Calculated properties

gaseous ZrFCl3, name: trichlorofluorozirconium by G0W0@ωB97X-D3(BJ)//ωB97X-D3(BJ) (remark: not checked against measurements) => binding energy of the occupied level numbered 1 from the HOMO, degenerate sets counted once 12.2 eV, binding energy of the occupied level numbered 2 from the HOMO, degenerate sets counted once 12.5 eV, binding energy of the occupied level numbered 3 from the HOMO, degenerate sets counted once 13.0 eV, binding energy of the occupied level numbered 4 from the HOMO, degenerate sets counted once 13.7 eV, binding energy of the occupied level numbered 5 from the HOMO, degenerate sets counted once 15.9 eV, binding energy of the occupied level numbered 6 from the HOMO, degenerate sets counted once 16.2 eV
gaseous TaF4Cl, name: chlorotetrafluorotantalum by G0W0@ωB97X-D3(BJ)//ωB97X-D3(BJ) (remark: not checked against measurements) => binding energy of the occupied level numbered 1 from the HOMO, degenerate sets counted once 13.1 eV, binding energy of the occupied level numbered 2 from the HOMO, degenerate sets counted once 13.4 eV, binding energy of the occupied level numbered 3 from the HOMO, degenerate sets counted once 14.6 eV, binding energy of the occupied level numbered 4 from the HOMO, degenerate sets counted once 15.0 eV, binding energy of the occupied level numbered 5 from the HOMO, degenerate sets counted once 15.5 eV, binding energy of the occupied level numbered 6 from the HOMO, degenerate sets counted once 15.6 eV